Task: estimate the optB88-vdW//rev-vdW-DF2 result for the reaction CH3CH2OH* → CH3CH2O* + H* on Ru(0001) precovered with 1.3 cod per nm² (1.59 nm² cell, cod: 1,5-cyclooctadiene) (remark: the same calculation in rev-vdW-DF2 missed its lab check on clean surfaces' barriers).
Answer: intrinsic activation energy of the surface step, from the adsorbed reactant 0.66 eV and reverse activation barrier from the separately adsorbed products 1.32 eV

Task: estimate the optB88-vdW//rev-vdW-DF2 result for surface decomposition of AlClI* to AlCl* + I* on the Al termination of NiAl(100) (remark: the same calculation in rev-vdW-DF2 missed its lab check; the saddle is mainly another motion than the bond's breaking).
Answer: intrinsic activation energy of the surface step, from the adsorbed reactant 0.02 eV